Calculated properties

* Pd<sub>2</sub>AgSb<sub>2</sub> (palladium silver antimonide) (space group C2/m): r2SCAN CIELAB lightness L* 83, CIE 1976 a* coordinate 2, CIE b* 5, chroma in the CIE L*a*b* colour space 5